Computed values

Within GGA-PBEsol, substitutional chromium on the molybdenum site (site 1 of 2) in Mo2W3TaN6 (P3m1) (doped with 25% chromium) is found to have a unit-cell parameter a of 2.960 Å, a c of 18.44 Å, a ⟨dNN⟩ (dopant site, 4-fold coordination) of 1.841 Å and a ΔV/V (per-atom volumes) of -0.700 %.